Calculated properties

Na4Br3F (space group Pm-3m) was studied in r²SCAN (remark: doubtful: the cell and its end members may not have kept one structure), where its energy of mixing from NaF and NaBr in the Fm-3m structure equals 140.3 meV/atom.